First-principles data

imidazole adsorbed on bare Mo(110), molecular adsorbate, areal density 0.89 nm⁻² by vdW-DF2 -> shortest bond from adsorbate C to surface Mo 2.25 Å